{"formula": "CoGa2S4", "sg": "I-4", "xc": "r²SCAN", "mean free path above which phonons carry half of the heat at room temperature (Boltzmann transport, r²SCAN) [nm]": 156.4, "4ph scattering rate Γ_4ph normalised by the total rate for heat-carrying modes at room temperature (BTE with r2SCAN force constants) [%]": 6.3}
{"formula": "triclinic Ba3Ru2O10 (barium ruthenium oxide)", "sg": "#2", "xc": "r²SCAN", "mean free path above which phonons carry half of the heat at room temperature (Boltzmann transport, r²SCAN) [nm]": 9.6, "4ph scattering rate Γ_4ph normalised by the total rate for heat-carrying modes at room temperature (BTE with r2SCAN force constants) [%]": 9.0}